Calculated properties

| compound | system | method | remark | formation energy w.r.t. NH3(g) + H2(g) [eV] |
|---|---|---|---|---|
| NH2 adsorbed on Ir(211) precovered with 1.6 (MeCp) per nm² | 1.82 nm² cell | optB88-vdW//rev-vdW-DF2 | the same calculation in rev-vdW-DF2 missed its lab check on clean surfaces | -1.11 |